Computed values

Task: estimate the PBE0-D3(BJ)//ωB97X-D3(BJ) result for gaseous MnO (name: manganese monoxide) (remark: not checked against measurements).
Answer: adiabatic ionisation energy 8.63 eV, EA_v 1.14 eV, EA (adiabatic) 1.17 eV and vertical photodetachment energy of the anion 1.19 eV

Q: What does PBE0-D3(BJ)//ωB97X-D3(BJ) give for gaseous ClCO (name: chloroformyl radical)?
A: The adiabatic ionisation energy is 8.43 eV.

Q: What does PBE0-D3(BJ)//ωB97X-D3(BJ) give for gaseous SnCl3(NC4H8) (name: trichloro(pyrrolidino)tin) (remark: not checked against measurements; the ion is at best metastable)?
A: The adiabatic ionisation energy is 7.83 eV.

Task: estimate the CCSD(T)//ωB97X-D3(BJ) result for gaseous Rh(OH) (name: hydroxorhodium) (remark: not checked against measurements; a ground state's spin is unsure).
Answer: adiabatic ionisation energy 8.37 eV and EA (adiabatic) 1.12 eV